{"compound": "VO", "space_group": "P63/mmc, #194", "method": "r²SCAN+U", "noncollinear stabilization energy relative to the most stable collinear configuration [meV per magnetic atom]": 0.0, "energy gain of noncollinear order at fixed geometry [meV per magnetic atom]": 25.5, "noncoplanar stabilization energy relative to the most stable coplanar or collinear spin configuration [meV per magnetic atom]": 0.0, "energy gain of the lowest magnetic state found (collinear or noncollinear) over the trial's own order [meV per magnetic atom]": 0.0, "net magnetic moment per magnetic atom with unconstrained spin directions [μ_B]": 0.00, "net magnetization μ₀M with unconstrained spin directions [T]": 0.00}